According to DFT-r2SCAN, RbCoNbS₃ (P2₁/m) has a cobalt 3d density of states at the Fermi energy per eV per cobalt atom of 0.21, a niobium 4d density of states at the Fermi energy per eV per niobium atom of 0.20 and a sulfur 3p density of states at the Fermi energy per eV per sulfur atom of 0.017.